[HSE06] CuAgCa₄N₂ (110) surface [Amm2], 5.7 Å thick film (remark: doubtful: it includes the strain energy of another functional's geometry): specific surface energy = 0.99 J m-2
[PBEsol+SOC] SrTiF6 [Fm-3m], V substituting for Ti, 1 in 4: net spin magnetization integrated over the cell = 1 μB, maximum atom-resolved spin moment = 0.950 μB, maximum absolute site-resolved orbital moment m_orb = 0.428 μB
[PBE0] Ga₂GeO₅ [Pnnm]: theoretical widest band gap in the vicinity of the Fermi level = 5.243 eV, theoretical HOMO-LUMO energy gap ΔEHL = 5.243 eV
[vdW-DF-cx] GaCa₂Si (010) surface [Amm2], 4.4 Å thick film: vacuum work function = 1.05 eV
[HISS] LiTiAlGa [Pmm2]: average DOS within approximately ±0.4 eV of the Fermi level = 0.239 states/eV per atom
[r2SCAN+D3(BJ)] Bi₄Hf₅ (001) surface [I4/m], 3.8 Å thick film: vacuum work function = 4.19 eV
[PBEsol] Al₂PAs [I4̄2d]: volume = 21.6 Å3/atom
[HSE06] ScRbFr₂F₆ [Fm3̄m], Ti_{Sc} center, sublattice concentration 1/4: theoretical widest band gap in the vicinity of the Fermi level = 5.068 eV, theoretical HOMO-LUMO energy gap ΔEHL = 3.282 eV, net spin magnetization integrated over the cell = 1 μB, maximum atom-resolved spin moment = 0.907 μB
[HSE06] VPO4F [C2/c] (remark: doubtful): theoretical widest band gap in the vicinity of the Fermi level = 2.834 eV
[r2SCAN+D3(BJ)-ATM] In₂PBi [I4̄2d], Sn_{Bi} center, sublattice concentration 1/8 (remark: doubtful): net spin magnetization integrated over the cell = 0.000 μB, maximum atom-resolved spin moment = 0.000 μB
[PET-OMat-S (machine-learned potential)] Y₃La₃P₂As₄ [C2]: formation enthalpy = -1.56 eV atom⁻¹
[HSE06] CdCu₂GeS₃Se [Cm], Na_{Cd} center, sublattice concentration 1/4 (remark: doubtful: it includes the strain energy of another functional's geometry): substitutional energy = 0.20 eV